First-principles data

Within PW91, a two-dimensional structure of MoSSe (fixed GeSSe cell) (remark: doubtful) is found to have a workfunction of 5.4 eV.

Within MS2, a sheet of Mo2ReS3Se3 (remark: doubtful) is found to have a workfunction of 4.2 eV.

Within r2SCAN, a two-dimensional structure of ReMoWS6 (in-plane uniaxial ε = +2.4%, ⊥ shortest lattice translation, other dimensions kept constant) is found to have a workfunction of 4.5 eV.

Within LDA, a two-dimensional structure of NbSSe (uniaxial strain εyy = +3%, y in-plane and ⊥ shortest lattice vector) (remark: doubtful) is found to have a workfunction of 5.9 eV.

A two-dimensional structure of VSe2 was studied in r2SCAN (remark: doubtful), where its workfunction equals 5.4 eV.

Within PBEsol, a two-dimensional structure of TaSTe (biaxial strain ε∥ = +4%) (remark: doubtful) is found to have a workfunction of 4.3 eV.

Within PBE, a sheet of TiOCl (+1.2% biaxial strain in its plane) is found to have a workfunction of 5.2 eV.

Within PBEsol, a two-dimensional structure of MoS2 (biaxial strain ε∥ = -2%) is found to have a workfunction of 5.6 eV.

A sheet of HfNbS4 (+2.4% uniaxial strain along a shortest lattice vector, other dimensions held) was studied in PBEsol, where its workfunction equals 5.5 eV.

Within r2SCAN, a two-dimensional structure of LaI2 (biaxial strain ε∥ = +0.8%) is found to have a workfunction of 3.8 eV.

A two-dimensional structure of MoSeTe was studied in PBEsol, where its workfunction equals 4.6 eV.

Within LDA, a sheet of CrTe2 (remark: not the ground state) is found to have a workfunction of 5.3 eV.

Within r2SCAN, a two-dimensional structure of TiZrSe2Te2 (biaxial strain ε∥ = +1.5%) is found to have a workfunction of 5.0 eV.

A two-dimensional structure of Fe2AsCl was studied in PBEsol (remark: doubtful), where its workfunction equals 5.3 eV.

A sheet of WTe2 was studied in PBE, where its workfunction equals 4.4 eV.

Within PBEsol, a two-dimensional structure of VS2 (biaxial strain ε∥ = +1.2%) is found to have a workfunction of 5.5 eV.

A sheet of HfTiSe2Te2 (on the lattice of HfZrSe2Te2) was studied in PBEsol, where its workfunction equals 5.2 eV.

Within PBEsol, a sheet of Zr2TeS2Se (on the lattice of Sn2TeS2Se) is found to have a workfunction of 5.1 eV.

A two-dimensional structure of MoNbS4 was studied in PBEsol, where its workfunction equals 6.0 eV.

A sheet of ZrSnTe4 was studied in PBE, where its workfunction equals 5.3 eV.

A two-dimensional structure of C (biaxial strain ε∥ = -3%) was studied in rSCAN (remark: doubtful), where its workfunction equals 4.0 eV.

A two-dimensional structure of NbZrHfSe6 was studied in LDA, where its workfunction equals 5.4 eV.

Within LDA+SOC, a sheet of MoReS2Se2 is found to have a workfunction of 4.6 eV.

Within PW91, a sheet of Ni2AsI (remark: doubtful) is found to have a workfunction of 5.0 eV.

Within r2SCAN, a two-dimensional structure of WTiS2Se2 (remark: doubtful) is found to have a workfunction of 5.3 eV.

Within r2SCAN, a two-dimensional structure of TiTe2 (remark: doubtful) is found to have a workfunction of 5.0 eV.

Within vdW-DF, a two-dimensional structure of WNbSe4 (biaxial strain ε∥ = +0.5%) is found to have a workfunction of 5.5 eV.

A two-dimensional structure of WTaTe4 was studied in WC, where its workfunction equals 5.0 eV.

Within r2SCAN, a two-dimensional structure of Mo2TiTaSe8 is found to have a workfunction of 5.6 eV.

Within PBEsol, a sheet of Ni2SeTe (+1.2% uniaxial strain along a shortest lattice vector) (remark: doubtful) is found to have a workfunction of 4.9 eV.

A sheet of TaSnTe4 (+3% biaxial strain in its plane) was studied in r2SCAN, where its workfunction equals 5.2 eV.

Within PBEsol, a sheet of CrNiBr6 is found to have a workfunction of 6.0 eV.